First-principles data

- TlInCuCl₂Br₂ in Cmcm, #63: LDA+U (remark: doubtful: it includes the strain energy of another functional's geometry) enthalpy of mixing ΔH_mix from the I4/mmm end members Tl₂CuCl₂Br₂ and In₂CuCl₂Br₂ -6.645 meV atom⁻¹